Computed values

| compound | space group | functional | result |
|---|---|---|---|
| HfZr₃Co₄Pd₄In₄ | P-43m | mBEEF | density of states N(E) averaged over approximately E_F ± 0.4 eV 0.320 states/eV per atom; spin polarization around the Fermi energy 37.09 %; largest on-site spin moment 1.731 μ_B |
| PbRhO₃ | P6₃/mmc | DFT-HSE06 | V/N 13 A^3/atom |